An H atom (of a hydroxyl; nearest O at 0.982 and 1.92 Å; its O has Ga at 1.84 Å (which has 4 O), Zn at 2.00 Å (4 O)) at interstitial H (charge +1; as a hydroxyl; nearest metals Ga at 2.3 Å, Zn at 2.6 Å, Zn at 2.8 Å, Ga at 3.3 Å and In at 3.5 Å) in InGaZnO4 (amorphous, low density, 5.24 g/cm³) was studied in r²SCAN (remark: such values missed their lab check, which had only other elements; a learned potential made the glass), where its quadrupolar coupling C_Q(²H) equals 0.243 MHz and its quadrupolar asymmetry equals 0.11.